Simulation summary

| crystal | case | method | remark | decadic logarithm of the reactive sticking coefficient at 300 °C in the absence of blocking by the layer |
|---|---|---|---|---|
| MoBr₄* → MoBr₃* + Br* on Mo(110) precovered with 10.7 CO/nm² | simulation cell of 1.12 nm² in the surface plane | harmonic transition-state theory on rev-vdW-DF2 | this method missed its lab check on clean surfaces' barriers; any barrier to entering the layer is left out; may be too fast, as any rise to the separated fragments isn't counted | 0.0 |
| decomposition of surface-bound CH₃OH to surface-bound CH₂OH and H on Ir(111) with 7.8 coadsorbed Cl atoms per nm² | simulation cell of 1.03 nm² in the surface plane | harmonic transition-state theory on rev-vdW-DF2 | this method missed its lab check on clean surfaces' barriers; the barrier may be too high, as the path starts above the reactants' lowest state; the layer rearranges into a higher form than its reference, and a lower one may exist; the search may have missed a lower arrangement of the layer | -7.8 |
| dissociation of adsorbed HI into adsorbed H and I on Ru(0001) with 11.8 preadsorbed F atoms per nm² | simulation cell of 1.02 nm² in the surface plane | harmonic transition-state theory on rev-vdW-DF2 | this method missed its lab check on clean surfaces' barriers; any barrier to entering the layer is left out | -2.4 |
| reaction Cu(hfac)2* → Cu(hfac)* + hfac* on Al-terminated θ-CuAl2(001) precovered with 10.9 H per nm² | 1.83 nm² cell, hfac: hexafluoroacetylacetonate | harmonic transition-state theory on RPBE//rev-vdW-DF2 | the saddle has no imaginary mode on a rigid slab; the surface itself rearranges; the layer rearranges into a higher form than its reference, and a lower one may exist; may be too fast, as any rise to the separated fragments isn't counted | -0.4 |